{"formula": "YGa2BN4", "sg": "No. 156", "xc": "DFT-LDA", "directional harmonic mean hole mass ⟨1/mh*⟩⁻¹ [m₀]": 0.763}
{"formula": "Cs2Sn2Cl3Br3", "sg": "No. 99", "case": "under biaxial strain of +1.6% in the (110) plane", "xc": "DFT-LDA", "directional harmonic mean hole mass ⟨1/mh*⟩⁻¹ [m₀]": 0.210}
{"formula": "Li2BiSbO6", "sg": "No. 146", "case": "under biaxial strain of -0.8% in the (0001) plane", "xc": "GGA-PBEsol", "remark": "doubtful", "directional harmonic mean hole mass ⟨1/mh*⟩⁻¹ [m₀]": 3.228}
{"formula": "cadmium indium aluminum oxide (CdInAlO4)", "sg": "No. 160", "case": "under biaxial strain of +1.6% in the (11-20) plane", "xc": "GGA-PBEsol", "remark": "doubtful", "directional harmonic mean hole mass ⟨1/mh*⟩⁻¹ [m₀]": 2.405}
{"formula": "magnesium lead selenide (MgPbSe2)", "sg": "No. 160", "xc": "RPBE", "directional harmonic mean hole mass ⟨1/mh*⟩⁻¹ [m₀]": 0.728}
{"formula": "Cu2BrI", "sg": "R3m", "xc": "GFN1-xTB (tight binding)", "directional harmonic mean hole mass ⟨1/mh*⟩⁻¹ [m₀]": 1.063, "Hill-averaged shear modulus GH [GPa]": 14.68, "Hill Young's modulus EH [GPa]": 40.17, "elastic tensor component C11 [GPa]": 75.43, "elastic tensor component C12 [GPa]": 40.89}
{"formula": "magnesium zinc selenide (MgZnSe2)", "sg": "No. 160", "xc": "GGA-PBE", "directional harmonic mean hole mass ⟨1/mh*⟩⁻¹ [m₀]": 0.316, "Hill-averaged shear modulus GH [GPa]": 17.78, "Hill Young's modulus EH [GPa]": 48.03, "elastic tensor component C11 [GPa]": 86.47, "elastic tensor component C12 [GPa]": 42.88}
{"formula": "yttrium scandium indium nitride (YSc2In2N5)", "sg": "No. 160", "xc": "r²SCAN", "directional harmonic mean hole mass ⟨1/mh*⟩⁻¹ [m₀]": 0.432}
{"formula": "Ga4Al2PAs5", "sg": "No. 156", "xc": "GGA-PBEsol", "directional harmonic mean hole mass ⟨1/mh*⟩⁻¹ [m₀]": 0.161}
{"formula": "cubic barium titanium oxide", "sg": "No. 221", "case": "under biaxial strain of +2% in the (001) plane", "xc": "PBEsol+U", "remark": "doubtful", "directional harmonic mean hole mass ⟨1/mh*⟩⁻¹ [m₀]": 1.116}
{"formula": "barium titanium lead oxide (Ba2TiPbO6)", "sg": "No. 225", "xc": "DFT-LDA", "directional harmonic mean hole mass ⟨1/mh*⟩⁻¹ [m₀]": 1.153, "Hill-averaged shear modulus GH [GPa]": 95.87, "Hill Young's modulus EH [GPa]": 239.8, "elastic tensor component C11 [GPa]": 301.0, "elastic tensor component C12 [GPa]": 89.96}
{"formula": "GaAl5PAs5", "sg": "No. 8", "xc": "r²SCAN", "directional harmonic mean hole mass ⟨1/mh*⟩⁻¹ [m₀]": 0.256}